hexagonal Cu$_3$Sn (space group P6$_3$/mmc), (10-10) face, film 14.3 angstroms in thickness
functional: HISS
remark: doubtful: the k-mesh, or the interpolation on it, may be too coarse
work function: 4.50 eV

triclinic RbMnI$_3$ (space group P-1)
functional: DD-RSH-CAM
calculated widest gap near the Fermi level: 5.666 eV
calculated gap between filled and empty levels: 5.666 eV
largest spin moment on one atom: 4.657 μB

tetragonal In$_4$SnTe$_5$ (space group I4/mmm), (1 0 0) face, film 6.6 angstroms in thickness
functional: DFT (r2SCAN)
density of states within about 0.2 eV of the Fermi level: 0.378 states/eV per atom

triclinic Rb$_4$CuSi$_2$O$_7$ (space group P-1)
functional: hybrid DFT (HSE06)
calculated widest gap near the Fermi level: 3.674 eV
calculated gap between filled and empty levels: 3.674 eV
largest spin moment on one atom: 0.688 μB

A15 Ta$_3$Au, Ir$_{\mathrm{Au}}$, 1-in-8 replacement
functional: DFT (PBEsol)
density of states within about 0.4 eV of the Fermi level: 1.041 states/eV per atom

monoclinic Ba$_2$CoSi$_2$O$_7$ (space group C2/c), N$_{\mathrm{O}}$ (site 2 of 4), 1-in-28 replacement
functional: DFT (PBEsol)
net spin moment of the cell: 13 μB
largest spin moment on one atom: 2.532 μB

cubic BaCaMgMoO$_6$ (space group F-43m)
functional: DFT-LDA
mean electron mass: 0.97 electron masses

cubic Lu$_4$CO$_3$ (space group Pm-3m)
functional: hybrid DFT (HSE06)
volume: 13.3 Å³ per atom